| crystal | case | functional | remark | quadrupole interaction constant C_Q of the ⁷¹Ga nucleus [MHz] |
|---|---|---|---|---|
| low-density amorphous structure of InGaZnO4 at 4.75 grams per cubic centimetre | Ga atom (bonded to 5 O at 1.84 to 2.07 Å), pristine, quenched model 5 | HSE06 on r²SCAN geometries | such values missed their lab check; a learned potential made the glass | -10.3 |